{"formula": "inverse trirutile WCr2O6", "sg": "P42/mnm", "case": "(100) surface, 9.1 Å thick layer", "xc": "HSE06", "remark": "not the ground state", "total magnetic moment per atom [μB/atom]": 0.7}
{"formula": "orthorhombic MnInF3", "sg": "Ama2", "case": "(100) surface, 6.1 Å thick layer", "xc": "HSEsol", "remark": "not the ground state", "total magnetic moment per atom [μB/atom]": 1.0}
{"formula": "tetragonal RhU2C2", "sg": "I4/mmm", "case": "(001) surface, 18.5 Å thick layer", "xc": "PBEsol+SOC", "remark": "doubtful", "total magnetic moment per atom [μB/atom]": 0.3}
{"formula": "Hf2Zr2VSe10", "sg": "C2/m", "case": "sheet, 1 layer", "xc": "r²SCAN", "total magnetic moment per atom [μB/atom]": 0.1}
{"formula": "tetragonal IrMnHf2", "sg": "P4/mmm", "case": "(110) surface, 6.7 Å thick layer", "xc": "r²SCAN", "total magnetic moment per atom [μB/atom]": 0.7}
{"formula": "tetragonal Nb2YGdO8", "sg": "I-4m2", "xc": "BEEF-vdW", "total magnetic moment per atom [μB/atom]": 0.6}
{"formula": "monoclinic ferric arsenate", "case": "(001) surface, 11.0 Å thick layer", "xc": "HISS", "remark": "not the ground state", "total magnetic moment per atom [μB/atom]": 0.7}
{"formula": "Sc5TiIn6", "sg": "Immm", "xc": "vdW-DF", "total magnetic moment per atom [μB/atom]": 0.2}
{"formula": "orthorhombic VOCl (vanadium(III) oxychloride)", "sg": "Pmmn", "case": "2D sheet, 2 ML", "xc": "r²SCAN+D3(BJ)", "total magnetic moment per atom [μB/atom]": 0.7}
{"formula": "trigonal GaNiTlF6", "sg": "P312", "case": "(11-20) surface, 10.4 Å thick layer", "xc": "HISS", "total magnetic moment per atom [μB/atom]": 0.2}
{"formula": "tetragonal IrTiY2Si2", "sg": "P-4m2", "xc": "r²SCAN", "total magnetic moment per atom [μB/atom]": 0.2}
{"formula": "tetragonal SnMnTl2Te4", "sg": "I-42m", "case": "(100) surface, 12.6 Å thick layer", "xc": "GGA-PBEsol", "remark": "not the ground state", "total magnetic moment per atom [μB/atom]": 0.6}
{"formula": "YFeSi", "sg": "P4/nmm", "case": "(100) surface, 8.0 Å film", "xc": "BEEF-vdW", "total magnetic moment per atom [μB/atom]": 0.2}
{"formula": "tetragonal ZnCoMn2", "sg": "P4mm", "case": "(110) surface, 8.0 Å thick layer", "xc": "HSE06", "total magnetic moment per atom [μB/atom]": 2.3}
{"formula": "hexagonal GaMn3Hf2", "sg": "P63/mmc", "case": "(10-10) surface, 12.7 Å thick layer", "xc": "HSEsol", "total magnetic moment per atom [μB/atom]": 1.6}
{"formula": "Mn2Ge", "case": "(10-10)-oriented film, thickness ≈ 14 Å, Ni substituted for the outermost Mn", "xc": "GGA-PBEsol", "total magnetic moment per atom [μB/atom]": 1.2}
{"formula": "MgInVCl6", "sg": "P312", "case": "(11-20) surface, 12.6 Å film", "xc": "r²SCAN+rVV10", "total magnetic moment per atom [μB/atom]": 0.2}
{"formula": "tetragonal GaMnNi2", "sg": "I4/mmm", "experiment": "GaMnNi2 (Fm-3m): saturation moment per atom = 1.05 μB", "xc": "LDA", "total magnetic moment per atom [μB/atom]": 1.0}
{"formula": "wurtzite MnTe", "sg": "P63mc", "case": "(11-20) surface, 8.9 Å film", "xc": "GGA-PBEsol", "remark": "not the ground state", "total magnetic moment per atom [μB/atom]": 2.5}
{"formula": "hexagonal InCo", "sg": "P6/mmm", "xc": "GGA-PBEsol", "total magnetic moment per atom [μB/atom]": 0.5}
{"formula": "tetragonal NiSr2O3Cl", "sg": "P4/nmm", "xc": "LDA", "total magnetic moment per atom [μB/atom]": 0.1}
{"formula": "monoclinic MnMg13", "sg": "C2/m", "case": "(110) surface, 14.2 Å thick layer", "xc": "rMS-RPBEl", "remark": "not the ground state", "total magnetic moment per atom [μB/atom]": 0.2}
{"formula": "tetragonal GaCuDy2", "sg": "P4/mmm", "xc": "LDA", "remark": "not the ground state", "total magnetic moment per atom [μB/atom]": 2.3}
{"formula": "FeRh3Al2", "sg": "P4/mmm", "case": "(101) surface, 11.2 Å film", "xc": "N12", "total magnetic moment per atom [μB/atom]": 0.7}
{"formula": "MnFe3Co", "sg": "Cmmm", "xc": "HISS", "remark": "doubtful: the run may have ended in a false, metastable or unconverged electronic or spin state", "total magnetic moment per atom [μB/atom]": 2.6}
{"formula": "rhombohedral Ni3PtFe4", "sg": "R3m", "case": "(11-20) surface, 5.1 Å thick layer", "xc": "GGA-PBEsol", "remark": "doubtful: the cells may differ in a second way, such as a distortion that only some of them made, so their differences needn't come from the stated change", "total magnetic moment per atom [μB/atom]": 1.7}
{"formula": "rhombohedral NiCo2Fe", "sg": "R3m", "xc": "BLYP", "total magnetic moment per atom [μB/atom]": 1.6}
{"formula": "MnTe2S6", "sg": "C2/m", "xc": "rVV10", "total magnetic moment per atom [μB/atom]": 0.3}
{"formula": "tetragonal Pd4RhFe4", "sg": "I4/mmm", "case": "(110) surface, 11.2 Å thick layer", "xc": "BLYP", "total magnetic moment per atom [μB/atom]": 1.6}
{"formula": "ZnMn2C", "case": "(11-20)-oriented film, ≈8-Å-thick layer with the outermost Mn substituted by Fe, indices in the ordered crystal's lattice basis", "xc": "GGA-PBEsol", "total magnetic moment per atom [μB/atom]": 0.8}
{"formula": "tetragonal Ni3Co2Fe3", "sg": "P4mm", "case": "(110) surface, 3.4 Å thick layer", "xc": "GGA-PBEsol", "total magnetic moment per atom [μB/atom]": 1.8}
{"formula": "orthorhombic Pd3V2", "sg": "Cmcm", "case": "(001) surface, 6.5 Å thick layer", "xc": "r²SCAN", "total magnetic moment per atom [μB/atom]": 0.9}